{"compound": "dangling bond on an As atom back-bonded to one As, one Ga and one In, near the interface between Al₂O₃ and In₀.₅Ga₀.₅As(001) terminated by As", "system": "1.3 Å into the In0.5Ga0.5As from interface 1, the upper As-terminated (001) face of In0.5Ga0.5As against Al2O3, total charge 0, reaction: As-H + H2O → As-OH + H2", "method": "HSE06 + transition-state theory with a kT/h prefactor", "remark": "one path at one site in one model; an end point may not be fully relaxed; more than one step, with one saddle converged; not checked against measurements", "lg(kf/s⁻¹), ZPE-corrected, at 125 °C": -6.9, "lg(kf/s⁻¹), ZPE-corrected, at 400 °C": 1.4, "log10 of the reverse-reaction rate per second with zero-point vibrational energy correction, 125 °C": -1.7, "log10 of the reverse-reaction rate per second with zero-point vibrational energy correction, 400 °C": 4.5}
{"compound": "5-layer stack of BN in Ab Bc Cb Bc Ab stacking", "system": "stacking listed bottom to top, anions in uppercase", "method": "r²SCAN+rVV10", "remark": "not checked against measurements", "CBM energy at the M point referenced to the top-surface vacuum level [eV]": -1.386, "layer-projected weight of the conduction band minimum (CBM) on layer 1 from the bottom [%]": 6, "layer-projected weight of the conduction band minimum (CBM) on layer 2 from the bottom [%]": 23, "layer-projected weight of the conduction band minimum (CBM) on layer 3 from the bottom [%]": 42, "layer-projected weight of the conduction band minimum (CBM) on layer 4 from the bottom [%]": 23, "layer-projected weight of the conduction band minimum (CBM) on layer 5 from the bottom [%]": 6}
{"compound": "gaseous Co(C2H4)⁻", "system": "triplet, anion of: (ethylene)cobalt", "method": "ωB97X-D3(BJ)", "remark": "a ground state's spin is unsure", "zero-point energy [eV]": 1.385, "harmonic frequency of the softest vibrational mode [cm⁻¹]": 270, "highest harmonic vibrational frequency [cm⁻¹]": 3201}
{"compound": "SiH₂ on Ru(0001) with every fcc hollow filled by H", "system": "adsorbed as the whole molecule, 0.99 per square nanometre", "method": "r²SCAN+rVV10", "remark": "not checked against measurements; a bond of the surface opens", "adsorption energy E_ads (negative = exothermic) [eV]": -3.37}
{"compound": "Br adatom on clean Co(0001)", "system": "1.19/nm² coverage", "method": "RPBE", "shortest Br_ads–Co_surf bond distance [Å]": 2.52}
{"compound": "gas-phase negative ion formation via e⁻ + SnBrI₂ → SnBrI⁻ + I", "method": "B2GP-PLYP-D3(BJ)//ωB97X-D3(BJ)", "remark": "not checked against measurements", "thermodynamic energy threshold E_thr at 0 K [eV]": -0.81}
{"compound": "isolated Mn adatom on clean Ta-terminated θ-TaN(0001)", "method": "rev-vdW-DF2", "shortest distance to an Ta atom at the most stable adsorption site [Å]": 2.69, "height above the topmost atom of the clean surface at the most stable adsorption site [Å]": 2.09, "QTAIM (Bader) charge at the minimum-energy site [e]": -0.06, "absolute Hirshfeld spin moment of the adatom at its most stable site [μB]": 3.88}
{"compound": "aqueous Ga(OH)₂(H₂O)-OGa(OH)₂(H₂O) + NH₃ reaction (Ga–O cleavage, Ga₂O₃ cluster model)", "system": "extra explicit waters: 3, etchant: 1 M, path: new group binds to the metal first", "method": "ωB97M-V/SMD//B3LYP-D4", "remark": "this method missed its lab check; the metal has fewer neighbors than in many solids, so may react far more easily than its film; the metal may hold too few waters; ωB97M-V's barriers on metals are below measured ones; forms with a further bridge, which can be much lower, were left out", "overall free-energy barrier ΔG‡ (25 °C, largest climb from the reactants or any earlier minimum) [kJ mol⁻¹]": 38.3, "log₁₀(k_TST/s⁻¹) per bond (25 °C, [etchant] = 1 M)": 6.1}